DFT results

We ran DFT-HSE06 on Tl3In5Se8 [P422] and found that its valence band complexity factor N_v*K* from HSE06 is 1.5, its minimum effective mass of holes over all directions at the HSE06 level is 0.35 m_e, its m_h* in the heaviest direction (HSE06) is 2.18 m_e, its smallest HSE06 direct gap between the top two valence bands near the band edge is 1.02 eV, its assured HSE06 complexity factor for holes is 1.5 and its assured m*_DOS,h (HSE06) is 0.65 m_e.
When Zn2SiO4 [I-42d] is calculated with DFT-HSE06, the valence band complexity factor N_v*K* from HSE06 is 4.8, the minimum effective mass of holes over all directions at the HSE06 level is 4.45 m_e, the m_h* in the heaviest direction (HSE06) is 8.56 m_e, the smallest HSE06 direct gap between the top two valence bands near the band edge is 0.03 eV, the assured HSE06 complexity factor for holes is 4.8 and the assured m*_DOS,h (HSE06) is 13.16 m_e.
When InS [Pnnm] is calculated with DFT-HSE06, the valence band complexity factor N_v*K* from HSE06 is 2.3, the minimum effective mass of holes over all directions at the HSE06 level is 0.35 m_e, the m_h* in the heaviest direction (HSE06) is 1.18 m_e, the smallest HSE06 direct gap between the top two valence bands near the band edge is 0.51 eV, the assured HSE06 complexity factor for holes is 2.3 and the assured m*_DOS,h (HSE06) is 1.00 m_e.
When CaZnOS [P6_3mc] is calculated with DFT-HSE06, the valence band complexity factor N_v*K* from HSE06 is 1.2, the minimum effective mass of holes over all directions at the HSE06 level is 0.76 m_e, the m_h* in the heaviest direction (HSE06) is 3.14 m_e, the smallest HSE06 direct gap between the top two valence bands near the band edge is 0.05 eV, the assured HSE06 complexity factor for holes is 1.2 and the assured m*_DOS,h (HSE06) is 1.12 m_e.
We ran DFT-HSE06 on SrZnO2 [Pnma] and found that its valence band complexity factor N_v*K* from HSE06 is 3.7, its minimum effective mass of holes over all directions at the HSE06 level is 0.78 m_e, its m_h* in the heaviest direction (HSE06) is 33 m_e, its smallest HSE06 direct gap between the top two valence bands near the band edge is 0.00 eV, its assured HSE06 complexity factor for holes is 3.4 and its assured m*_DOS,h (HSE06) is 4.22 m_e.
We ran DFT-HSE06 on ordered Cd0.125Zn0.875Se [F-43m] and found that its valence band complexity factor N_v*K* from HSE06 is 1.9, its minimum effective mass of holes over all directions at the HSE06 level is 0.71 m_e, its m_h* in the heaviest direction (HSE06) is 0.71 m_e, its smallest HSE06 direct gap between the top two valence bands near the band edge is 0.00 eV, its assured HSE06 complexity factor for holes is 1.9 and its assured m*_DOS,h (HSE06) is 1.09 m_e.
When SrS3 [P-42_1m] is calculated with DFT-HSE06, the valence band complexity factor N_v*K* from HSE06 is 2.4, the minimum effective mass of holes over all directions at the HSE06 level is 2.19 m_e, the m_h* in the heaviest direction (HSE06) is 2.99 m_e, the smallest HSE06 direct gap between the top two valence bands near the band edge is 0.02 eV, the assured HSE06 complexity factor for holes is 2.4 and the assured m*_DOS,h (HSE06) is 3.82 m_e.
We ran DFT-HSE06 on Cd4TeSe3 [Pmm2] and found that its valence band complexity factor N_v*K* from HSE06 is 1.3, its minimum effective mass of holes over all directions at the HSE06 level is 0.20 m_e, its m_h* in the heaviest direction (HSE06) is 2.26 m_e, its smallest HSE06 direct gap between the top two valence bands near the band edge is 0.09 eV, its assured HSE06 complexity factor for holes is 1.3 and its assured m*_DOS,h (HSE06) is 0.56 m_e.